Calculations on In<sub>7</sub>Ge<sub>3</sub> [P-3] with PBEsol yield an E<sub>f</sub> of 0.03 eV per atom.
With r2SCAN+rVV10, we obtain for Ga<sub>3</sub>Br<sub>5</sub> [C2/m] an E<sub>f</sub> of -0.76 eV per atom.
With r2SCAN, we obtain for Mo<sub>2</sub>HfO<sub>5</sub> [Pc] an E<sub>f</sub> of -2.51 eV per atom.
Calculations on Al<sub>2</sub>NbC<sub>3</sub> [P-3m1] with r2SCAN+rVV10 yield an E<sub>f</sub> of -0.19 eV per atom.
With r2SCAN+rVV10, we obtain for RbBC<sub>8</sub> [P-62m] an E<sub>f</sub> of -0.09 eV per atom.
With r2SCAN, we obtain for GaCdSc<sub>6</sub>C<sub>2</sub> [Fm-3m] an E<sub>f</sub> of -0.66 eV per atom.
With r2SCAN, we obtain for Mn<sub>2</sub>SrAs<sub>2</sub> [I4/mmm] an E<sub>f</sub> of -0.92 eV per atom.
With r2SCAN, we obtain for Bi<sub>3</sub>RhCa<sub>3</sub> [Cmce] an E<sub>f</sub> of -0.74 eV per atom.
Calculations on Al<sub>6</sub>Ni<sub>7</sub>Na<sub>3</sub>O<sub>24</sub> [Amm2] with r2SCAN yield an E<sub>f</sub> of -1.92 eV per atom.
With r2SCAN+rVV10, we obtain for TaY<sub>2</sub>S<sub>5</sub> [P-3] an E<sub>f</sub> of -1.89 eV per atom.
Calculations on WInN<sub>2</sub> [P-6m2] (no spin) with r2SCAN yield an E<sub>f</sub> of -0.28 eV per atom.
With r2SCAN+U, we obtain for CrSr<sub>3</sub>F<sub>8</sub> [Immm] an E<sub>f</sub> of -3.79 eV per atom.